First-principles data

hexagonal boron nitride, Be-B pair (BeB–BN), at the measured lattice, charge 0, spin 1/2, about Cs symmetry, nucleus: Be with 3 N at 1.59 to 1.92 Å, part of the defect, 2.15 Å from the atom with the most spin; r²SCAN on HSE06 geometries; isotropic hyperfine coupling constant for ⁹Be -5.99 MHz; axial hyperfine constant (A∥ − a_iso)/2 of the ⁹Be nucleus -1.60 MHz; Voronoi spin population of the atom 0.084 electrons
Al migration along the hcp Ru (101̄1)[12̄10] symmetric tilt GB; GGA-PBEsol (remark: the same calculation in r2SCAN missed its lab check); Q ∥ [12̄10] (incl. any defect formation) 4.07 eV; Q ∥ [101̄2̄] (incl. any defect formation) 4.73 eV; activation energy in the easiest direction minus the bulk value -0.97 eV; activation energy in the easiest direction minus the bulk value, plus the segregation energy -1.48 eV